Simulation summary

rev-vdW-DF2 predicts that Re2SeTe3 (P3m1) has a density of states within about 0.2 eV of the Fermi energy of 0.939 states/eV per atom, a spin polarisation near the Fermi level of 11.88 % and a largest atomic spin magnetic moment of 0.519 μ_B.